Calculated properties

Formula; Space group; Method; Formation energy [eV per atom]; experiment
LiKSiF6; P312; DFT-r2SCAN; -3.39; -
HfBiSbO6; P312; r2SCANh; -2.19; -
CoBe4B (cobalt beryllium boride); F-43m; DFT-r2SCAN; 0.11; -
SrNiO3; Pm-3m; r2SCAN+U; -1.72; -
KNiSnO4 (potassium nickel tin oxide); P2/c; DFT-r2SCAN; -1.58; -
LaAuS2 (lanthanum gold sulfide); R-3m; DFT-r2SCAN; -1.52; -
Be2MgLa2Si2O10; P21/c; DFT-r2SCAN; -3.34; -
RbFeOHF3; Pnma; DFT-r2SCAN; -2.32; -
Ca2GeO4; Cmce; DFT-r2SCAN; -2.71; -
Tl2MnF6; F-43m; PBE+U; -2.40; -
α-lead(II) oxide; P4/nmm; r2SCAN+rVV10; -1.27; formation enthalpy -219 kJ/mol (α, tetragonal)
EuPt2Si2 (europium platinum silicide); P4/nmm; DFT-r2SCAN; -1.07; -